{"formula": "Ca3Ta2O8", "sg": "C2/c", "xc": "DFT (r2SCAN)", "mean phonon frequency (Ca) [cm-1]": 229, "mean phonon frequency (Ta) [cm-1]": 179, "mean phonon frequency (O) [cm-1]": 436}